First-principles data

Within r²SCAN+rVV10, Fm$\bar{3}$m NdTe(100) on a F$\bar{4}$3m CdSe(110) substrate (remark: this method failed a lab check: work of separation) is found to have an interface separation energy of 0.73 J m⁻².